Simulation summary

Ag2TlBiI4Br2 (P1), on the lattice of Na2TlBiI4Br2 by HSE => calculated smallest direct gap 2.998 eV
V5Ni (P2/m), (001) plane strained biaxially by +1.5% by GGA-PBEsol (remark: doubtful: it relaxed to a cell whose proportions differ from the given one's by over 8%) => density of states within about 0.2 eV of the Fermi level 1.234 states/eV per atom, energy relative to the unstrained cell 4.727 meV/atom, mean in-plane stress, positive in tension 3.868 GPa